Calculated properties

1. Ta2Rh2In in I4/mmm, (001) surface plane, film 8.4 angstroms in thickness: r²SCAN+SOC DOS within ~0.2 eV of EF 1.072 states/eV per atom
2. ScHfZr2 in Pnma, (001) surface, 12.8 Å film: v2-sregTM DOS within ~0.2 eV of EF 1.056 states/eV per atom
3. Ru2AgCu3 in Amm2: HSE06 DOS within ~0.2 eV of EF 0.673 states/eV per atom
4. Y2NiIn in P4/mmm, (110) surface plane, film 9.6 angstroms in thickness: LDA (remark: doubtful) DOS within ~0.2 eV of EF 0.657 states/eV per atom
5. V2Ru in P-3m1, (11-20) surface plane, film 10.3 angstroms in thickness: HSE06 DOS within ~0.2 eV of EF 0.729 states/eV per atom
6. Y4ScS4 in I4/m, (100) surface plane, film 8.4 angstroms in thickness: PBEsol DOS within ~0.2 eV of EF 0.536 states/eV per atom
7. Ni2Si in Pmmn, (010) surface, 5.6 Å film: MGGAC DOS within ~0.2 eV of EF 0.616 states/eV per atom
8. BaSnBi2, slab model of the (001) surface, about 9 Å thick, orientation given in the ordered crystal's axes, with antimony in place of the outermost bismuth: HSE06 DOS within ~0.2 eV of EF 0.543 states/eV per atom
9. Hf2Si in P-62m: r²SCAN+SOC DOS within ~0.2 eV of EF 0.390 states/eV per atom
10. NbFeNi2 in I4/mmm, (100) surface, 9.0 Å film: HSE06 DOS within ~0.2 eV of EF 0.349 states/eV per atom, spin polarisation of the electronic states near the Fermi level -33.31 %, largest atomic spin magnetic moment 3.393 Bohr magnetons
11. Ca3Au4Ge2 in C2/m, (110) surface plane, film 8.2 angstroms in thickness: optB88-vdW DOS within ~0.2 eV of EF 0.416 states/eV per atom
12. Zr2Fe3Si in P63/mmc, (10-10) surface, 8.5 Å film: PBEsol DOS within ~0.2 eV of EF 0.905 states/eV per atom, spin polarisation of the electronic states near the Fermi level -22.09 %, largest atomic spin magnetic moment 2.140 Bohr magnetons
13. Zr3Ru2NiGa3 in P-62m, (10-10) surface plane, film 12.3 angstroms in thickness: optPBE-vdW DOS within ~0.2 eV of EF 0.716 states/eV per atom
14. NiTe in R3m: HSE06+D3(BJ) DOS within ~0.2 eV of EF 0.489 states/eV per atom, avg. Fermi velocity vF 6.696 10⁵ m/s
15. Ta3V2Mo3 in Immm: vdW-DF3-opt1 DOS within ~0.2 eV of EF 0.851 states/eV per atom
16. MgAu2Sn in Fm-3m, (110) surface plane, film 4.8 angstroms in thickness: PBEsol DOS within ~0.2 eV of EF 0.370 states/eV per atom
17. ScPdIn2, slab model of the (001) surface, about 11 Å thick, orientation given in the ordered crystal's axes, with magnesium in place of the outermost indium: HSE06 DOS within ~0.2 eV of EF 0.530 states/eV per atom
18. CaZnSn in Pnma, (001) surface plane, film 11.9 angstroms in thickness: AM05 DOS within ~0.2 eV of EF 0.233 states/eV per atom
19. Ti4CoBi2 in I4/mcm, (101) surface plane, film 6.5 angstroms in thickness: HSEsol DOS within ~0.2 eV of EF 0.579 states/eV per atom
20. Ti4IrAu in P4/mmm, (101) surface plane, film 11.6 angstroms in thickness: r²SCAN+SOC DOS within ~0.2 eV of EF 0.653 states/eV per atom
21. UOS in P4/nmm, (100) surface plane, film 7.5 angstroms in thickness: r2SCAN (remark: doubtful) DOS within ~0.2 eV of EF 0.588 states/eV per atom, spin polarisation of the electronic states near the Fermi level 99.88 %
22. NaZr2AsTe2 in R-3m, (11-20) surface plane, film 5.9 angstroms in thickness: r²SCAN+SOC DOS within ~0.2 eV of EF 0.350 states/eV per atom
23. MgLaCuZn in F-43m, (110) surface plane, film 12.2 angstroms in thickness: r2SCAN DOS within ~0.2 eV of EF 0.549 states/eV per atom
24. Ca2Pt2GaSn3 in Cm, (010) surface plane, film 6.6 angstroms in thickness: PBEsol DOS within ~0.2 eV of EF 0.516 states/eV per atom